Computed values

HSE06 on r2SCAN geometries predicts that an In atom (bonded to 5 O; 2.12 Å from the defect) at an O vacancy holding one H (charge +1; as H on metal; the missing O was bonded to 2 In and 2 Zn; nearest metals Zn at 1.8 Å, Zn at 2.0 Å, In at 2.1 Å, In at 3.0 Å and In at 3.7 Å) in amorphous In-Zn oxide (In:Zn = 2:1) (remark: such values missed their lab check, which had only other elements; a learned potential made the glass; includes a lasting rearrangement of the glass) has a quadrupole coupling C_Q of ¹¹⁵In of -215 MHz.